According to PBEsol on r2SCAN geometries, Ta diffusing by the vacancy mechanism in Al₃Ni₂ (P-3m1) (Ni-site substitutional–vacancy pair, vacancy also on the Ni site) (remark: not checked against measurements; an upper bound; activation energies built on it missed their lab check) has an in-plane migration barrier, (001) plane of 2.28 eV and a maximum saddle-point energy of the dopant-moving jumps, with the lowest dopant–vacancy pair as zero of 2.17 eV.
At the RPBE//rev-vdW-DF2 level, SiClCH₃(a) → SiCH₃(a) + Cl(a) on Ti₅Si₃(0001)-Si/Ti (remark: not checked against measurements; the program warned about an electronic state) shows a reaction energy with each species adsorbed separately of -0.91 eV.
At the r²SCAN level, CuAl₂ (copper dialuminide) (I4/mcm) (C16 structure, (110)[001] shear, all other stress components relaxed) (remark: the structure may change to another form before the highest stress; past the first instability in r2SCAN) shows a stored elastic energy under 25.4% shear deformation of 90.7 meV atom⁻¹, a stored elastic energy under 26.2% shear deformation of 96.6 meV atom⁻¹, a stored elastic energy under 28% shear deformation of 108.6 meV atom⁻¹, a stored elastic energy under 31.5% shear deformation of 134.0 meV atom⁻¹, a stored elastic energy under 35% shear deformation of 160.1 meV atom⁻¹ and a stored elastic energy under 36.8% shear deformation of 172.8 meV atom⁻¹.
According to rev-vdW-DF2, the reaction AlI3* → AlI2* + I* on Al-terminated γ-TiAl(110) precovered with 3.7 CH3CH(CH3)O per nm² (1.37 nm² cell) (remark: this method missed its lab check on clean surfaces' barriers; the saddle has no imaginary mode on a rigid slab; the layer rearranges into a higher form than its reference, and a lower one may exist; the search may have missed a lower arrangement of the layer; the barrier may be too low, as DFT didn't follow the whole path; an earlier saddle may be higher; the clean surface's value is doubtful) has a transition-state energy relative to that on the clean surface, both referenced to the gas phase of 1.76 eV.
At the rev-vdW-DF2//r2SCAN+rVV10 level, the reaction InCl3(CO)2* + 3 H* (on O) → In vacancy holding 3 H + InCl3(CO)2(g) at a top In atom (originally bonded to 5 O) on bare bixbyite In2O3(111) (1.78 nm² cell) (remark: not checked against measurements; a state may be metastable) shows an energy to desorb the etch product of 2.38 eV.
At the harmonic transition-state theory on rev-vdW-DF2 level, RuHCl(CO)₃(a) → RuCl(CO)₃(a) + H(a) on RuAl(110)-Al/Ru (remark: this method missed its lab check on barriers) shows a lg(k_fwd/s⁻¹) at 200 °C of 13.0, a lg(k_fwd/s⁻¹) at 300 °C of 13.1, a lg(k_fwd/s⁻¹) at 400 °C of 13.1 and a log10 k_b (s⁻¹ per site, unit coverages) at 300 °C of 7.8.
According to r2SCAN + Landauer transport, the N-terminated rock-salt TaN(111) / C54 TiSi2(001) junction (listed from the bottom up, matched at 7:3 surface cells, strained by up to 0.3%, each crystal's close-packed rows turned from the last one's by 18°, with a the shortest axis and c the longest) (remark: this method missed its lab check on sharp joins of pure metals; an idealized interface; a layer is distorted or partly rebuilt) has a RA of 2.46 fΩ m², a R̄ (incident from the upper TiSi₂) of 49.7 % and a G/A (Landauer) of 0.2719 ×10¹⁵ S/m².
According to r2SCAN+rVV10, a bilayer of α-In2Se3-type Al2Se3 (fourfold side down) on α-In2Se3-type Al2Se3 (fourfold side up) with its upper layer shifted 5/12 of the cell's long diagonal from AcBbA AbBcA stacking (sites lettered from the bottom, anions in capitals, AcBbA BcCaB is at 1/3) (remark: not checked against measurements) has a stacking energy relative to AcBbA BcCaB of 7.63 meV per unit cell, an interlayer distance between facing atomic planes of 3.396 Å and a potential step (top vacuum minus bottom vacuum) of 5.9 mV.
According to r²SCAN, a Zn_Ga-Liᵢ pair in beta-gallium oxide (C2/m) (energetically preferred configuration in each charge state) (remark: not checked against measurements) has an Ω_rel for q = +1 with E_F at the valence-band maximum of 8.6 Å³ and a relaxation volume for q = +1, E_F at the CBM of 15.9 Å³.
According to ωB97M-V//ωB97X-D3(BJ), the gas-phase ligand exchange TaH(CH3)3Cl + SiH4 → TaH2(CH3)3 + SiH3Cl (remark: not checked against measurements) has a reaction enthalpy ΔH_r (298 K) of 90.0 kJ mol⁻¹, a reaction free energy ΔG at 100 °C and 1 bar of 78.7 kJ mol⁻¹, a reaction free energy ΔG at 200 °C and 1 bar of 75.7 kJ mol⁻¹, a reaction free energy ΔG at 300 °C and 1 bar of 72.8 kJ mol⁻¹ and a reaction free energy ΔG at 400 °C and 1 bar of 69.8 kJ mol⁻¹.
At the r2SCAN+rVV10 level, a C atom (bonded to O and Mo; C-O 1.13 Å, C-Mo 2.14 Å) of intact adsorbed Mo(CO)6 on bare (0001) face of beta-Si₃N₄ (at a coverage of 0.67/nm²) (remark: the surface is metastable, as it has a lower form; at best metastable, as a reacted form is lower) shows a perpendicular height above the outermost heavy atom of the adsorbate-free substrate of 3.1 Å.
According to ωB97M-V/SMD//B3LYP-D4, the H₃PO₄-mediated scission of the Si–O bond of Si(CH₂CH₂CF₃)(OH)₂-OSiH₃, a cluster model of a low-κ film or a silane monolayer, in water (1 M etchant, 3 more waters treated explicitly, associative channel) (remark: this method missed its lab check) has an electronic energy of the reactant complex relative to the isolated reactants of -53.1 kJ mol⁻¹, an electronic energy change from the isolated reactants to the first TS (silicon–oxygen bond formation and 2 hydrogen transfers) of 9.1 kJ mol⁻¹, an adduct-intermediate electronic energy measured from the reactants at infinite separation of -6.1 kJ mol⁻¹, a second-step (Si–O bond scission) transition-state electronic energy relative to the reactants at infinite separation of -6.0 kJ mol⁻¹ and a ΔE_elec of the product complex vs. separated reactants of -43.0 kJ mol⁻¹.
According to binary-encounter-Bethe (BEB) theory on G0W0 levels//ωB97X-D3(BJ), gaseous SnHMe2 (name: hydridodimethyltin) (remark: not checked against measurements) has a total ionization cross section at an incident electron energy of 50 eV of 11.4 Å², a total ionization cross section at an incident electron energy of 70 eV of 11.6 Å², a total ionization cross section at an incident electron energy of 100 eV of 10.8 Å², a total ionization cross section at an incident electron energy of 200 eV of 8.08 Å², a total ionization cross section at an incident electron energy of 500 eV of 4.53 Å² and a total ionization cross section at an incident electron energy of 1000 eV of 2.69 Å².
At the RPBE//r2SCAN+rVV10 level, the removal of one surface atom as ZrF4(g) on restructured fluorinated (-111)-oriented monoclinic ZrO₂ surface with F, after exchanging 3.0 × 10¹⁴ O atoms/cm² for 2 F apiece (lateral cell area of 1.33 nm²) (remark: not checked against measurements; a rebuilt layer, which a real surface needn't reach; an upper bound) shows a ΔE_removal at the most favorable site found, with any ligands drawn from the surface of 0.43 eV.
According to ωB97X-D3(BJ), gaseous Fe(cod)⁺ (quartet, cation of: (1,5-cyclooctadiene)iron) has a Hirshfeld atomic charge of Fe of 0.48 e, a HPA charge on 1,5-COD of 0.52 e, a spin population (Hirshfeld) of the iron atom of 2.98 and a Hirshfeld spin population on the 1,5-cyclooctadiene ligand of 0.02.
According to HSE06, a V_Si-Hᵢ pair in zincblende Si₀.₅Ge₀.₅ (atomically ordered alloy, net magnetization 2 μB/cell (q = -1), 1 μB/cell (q = -2)) (remark: the spin is unsure; such barriers missed their lab check, and real ones can be far lower) has a non-radiative electron-capture barrier by Marcus theory, starting from charge state -1 of 0.01 eV and a Marcus barrier for hole capture in charge state -2 of 0.77 eV.
At the HSE06 on r2SCAN geometries level, a Zn atom (bonded to 4 O at 1.92 to 2.10 Å) in amorphous In-Zn mixed oxide with a molar In-to-Zn ratio of 1:2 (pristine, quenched model 7) (remark: such values missed their lab check; a learned potential made the glass; the sign means little, as η is near 1) shows a nuclear quadrupole coupling constant C_Q of ⁶⁷Zn of -19.8 MHz.
At the r2SCAN+rVV10//rev-vdW-DF2 level, the CH₃CH₂C–H bond-breaking step CH₃CH₂CH* → CH₃CH₂C* + H* on Al-terminated D023-ZrAl₃(110) (remark: the same calculation in rev-vdW-DF2 missed its lab check) shows a reaction barrier measured from the adsorbed reactant of 1.22 eV.
According to PBEsol, the band of the bend of OH bonded to two Hf and Mo (the lower in wavenumber of 2 such; one mode per cell) at the reacting site before the step O-H* + O-MoO2Cl* → (O)2MoO2* + HCl (earlier: MoO2Cl2 binds at O-H and loses Cl as HCl) on hydroxylated (001) surface of monoclinic HfO₂ with 7.6 bridging OH groups per nm² (lateral cell size 1.1 nm²) (remark: not checked against measurements; less sure, as it couples to atoms that were held) has an IR band intensity per simulation cell (electric field along the surface normal) of 16 km/mol.
According to r²SCAN, the bound F–vacancy pair, with the vacancy on the O site, in RuO₂ (ruthenium dioxide) (P4₂/mnm) (F with 3 Ru and 1 O neighbors) (remark: run without spin, though r2SCAN would give the crystal moments) has a F LVM energy (lowest of 3 modes, fixed host) of 26 meV, an energy quantum of the second-highest of the three localised fluorine vibrations with the host held fixed of 51 meV and a highest F vibrational frequency ħω in the rigid-lattice approximation of 62 meV.
According to dielectric-dependent range-separated hybrid r2SCAN, the Ta_W defect in freestanding single-layer 2H-WSe₂ at +4% biaxial strain (remark: such values missed their lab check) has a transition level ε(0/1-) measured from the VBM of 0.82 eV, a transition level ε(0/1-) measured down from the CBM of 1.13 eV and a vacuum-aligned ε(0/-1) of -5.02 eV.
According to RPBE on r2SCAN geometries, the point defect Sbᵢ in HfN (hafnium nitride) (Fm-3m) (remark: not checked against measurements; it pushes an atom of N off its site) has a dissolution energy of Sb, referenced to bulk Sb of 11.87 eV.
At the r²SCAN level, an O atom (bonded to 3 Ga; 3.14 Å from the defect) at an O vacancy (charge +2; the missing O was bonded to 1 In and 2 Ga; nearest metals Ga at 2.5 Å, In at 2.7 Å, In at 3.4 Å, Ga at 3.6 Å and Ga at 3.7 Å) in amorphous In-Ga oxide (In:Ga = 1:5) (remark: not checked against measurements; a learned potential made the glass; includes a lasting rearrangement of the glass; without the cell's charged background, about 0.2 eV higher per unit of positive charge; with the core hole its sign may differ) shows an initial-state ΔBE(O 1s) vs. the O mean in the defect-free film of 0.58 eV and an O 1s binding energy shift without final-state effects, relative to the same atom in the absence of the defect of -0.18 eV.
At the r²SCAN level, an O atom (bonded to 2 Ga and 1 Zn; 2.60 Å from the defect) at interstitial H (charge +1; as a hydroxyl; nearest metals Ga at 2.4 Å, Ga at 2.5 Å, Ga at 2.9 Å, Ga at 3.1 Å and Zn at 3.3 Å) in amorphous Ga-Zn mixed oxide with a molar Ga-to-Zn ratio of 5:1 (remark: such values missed their lab check; a learned potential made the glass) shows a C_Q(¹⁷O) of 4.79 MHz and a η (EFG) of 0.55.
According to harmonic transition-state theory on optB88-vdW//rev-vdW-DF2, the reaction hfac* → CF3C(O)CC(CF3)O* + H* on Al/Cu-terminated η2-CuAl(001) (axes b < c < a) (hfac: hexafluoroacetylacetonate) (remark: the same calculation in rev-vdW-DF2 missed its lab check on barriers; a much lower path may exist) has a lg(k_fwd/s⁻¹) at 200 °C of -5.0, a lg(k_fwd/s⁻¹) at 300 °C of -1.7, a lg(k_fwd/s⁻¹) at 400 °C of 0.6 and a log10 k_b (s⁻¹ per site, unit coverages) at 300 °C of 2.6.
According to r2SCAN on HSE06 geometries, the point defect Tc_Ge in rutile germanium dioxide (charge -1, spin 1, about D2h symmetry, nucleus: O with 3 Ge at 1.85 to 1.93 Å, 3.47 Å from the atom with the most spin, mean of 4 alike) (remark: in a test radical the isotropic part was over 25% off the all-electron value) has a ¹⁷O isotropic hyperfine coupling constant of -1.13 MHz and an anisotropic ¹⁷O hyperfine coupling constant b (A∥ = a + 2b) of -0.27 MHz.
According to r²SCAN, F on O's site next to Y on Al's site in α-Al2O3 (R-3c) (charge +1) (remark: such values missed their lab check, which had only other elements) has an Al 2p binding energy shift relative to defect-free bulk in the initial-state approximation (single atom 2.3 Å from the defect centre) of 0.70 eV, an Al 2p binding energy shift relative to defect-free bulk in the initial-state approximation (single atom 2.4 Å from the defect centre) of 0.58 eV and an Al 2p binding energy shift relative to defect-free bulk in the initial-state approximation (single atom 2.8 Å from the defect centre) of 0.74 eV.
According to LAK on r2SCAN geometries, a Zn atom (bonded to 4 O; 2.41 Å from the defect) at interstitial H (charge +1; as a hydroxyl; nearest metals Zn at 2.3 Å, Zn at 2.4 Å, In at 2.7 Å, Zn at 2.9 Å and Zn at 3.2 Å) in amorphous In-Zn oxide (In:Zn = 1:3) (remark: such values missed their lab check; a learned potential made the glass; includes a lasting rearrangement of the glass) has a nuclear quadrupole coupling constant C_Q of ⁶⁷Zn of 26.8 MHz.
According to r²SCAN, an O atom (bonded to 1 Ga and 2 Zn; 3.14 Å from the defect) at interstitial H (charge -1; as H on metal; nearest metals Zn at 1.6 Å, Zn at 1.7 Å, Ga at 3.2 Å, Ga at 3.2 Å and Ga at 3.5 Å) in amorphous Ga-Zn mixed oxide with a molar Ga-to-Zn ratio of 1:1 (remark: not checked against measurements; a learned potential made the glass; usually not the lowest form at this charge; includes a lasting rearrangement of the glass; without the cell's charged background, about 0.2 eV higher per unit of positive charge; with the core hole its sign may differ) has an initial-state ΔBE(O 1s) vs. the O mean in the defect-free film of -0.14 eV and an O 1s binding energy shift without final-state effects, relative to the same atom in the absence of the defect of -0.29 eV.
At the PBEsol on HSE06 geometries level, Sn on Ga's site next to interstitial H in wurtzite GaN (P63mc) (charge +1, spin 1/2, about Cs symmetry, nucleus: Ga with 4 N at 1.93 to 1.96 Å, 3.23 Å from the atom with the most spin, mean of 2 alike) (remark: this charge is never the stable one; the isotropic part lacks core polarization) shows a ⁶⁹Ga isotropic hyperfine coupling of -11.2 MHz and a dipolar hyperfine coupling T(⁶⁹Ga) (A∥ = A_iso + 2T) of -0.38 MHz.
According to G0W0@ωB97X-D3(BJ)//ωB97X-D3(BJ), gaseous ZrCl4(AsH3) (name: (arsine)tetrachlorozirconium) (remark: not checked against measurements) has a vertical ionization energy from occupied level 7 (counted from the HOMO, degenerate levels as one) of 13.6 eV, a vertical ionization energy from occupied level 8 (counted from the HOMO, degenerate levels as one) of 14.5 eV, a vertical ionization energy from occupied level 9 (counted from the HOMO, degenerate levels as one) of 22.0 eV, a vertical ionization energy from occupied level 10 (counted from the HOMO, degenerate levels as one) of 24.3 eV, a vertical ionization energy from occupied level 11 (counted from the HOMO, degenerate levels as one) of 24.7 eV and a vertical ionization energy from occupied level 12 (counted from the HOMO, degenerate levels as one) of 38.6 eV.
At the LAK on r2SCAN geometries level, InSb:S (F-43m, N_S = 2.3×10²⁰ cm⁻³, 1.56% of Sb sites) (neutral dopants in a periodic supercell, lattice constants fixed at the undoped r2SCAN+rVV10 values, without SOC) (remark: not checked against measurements; the band is ill-defined at some k-points) shows a folding-corrected band slope dE/dk at the Fermi surface relative to the undoped band's of 0.99, an unfolded spectral weight at the Fermi level of 93 %, a relative S weight in the band's Fermi-surface states of 1.2 % and a percentage contribution of the replaced atom to the undoped band at the Fermi level of 0.8 %.